TbN in Fm-3m | r2SCAN+rVV10 | rigidity modulus μ of the isotropic aggregate: 132 GPa | polycrystalline elastic modulus E: 317 GPa | isotropic Poisson's ratio: 0.199 | elastic constant C11: 366 GPa | elastic constant C12: 80.2 GPa | elastic constant C13: 80.2 GPa